Simulation summary

orthorhombic FeIr$_2$Ni$_5$ (Pbam) by DFT (r2SCAN) -> states at Fermi level with spin-orbit coupling 0.94 per eV per atom, cohesive energy with spin-orbit coupling 5.06 eV/atom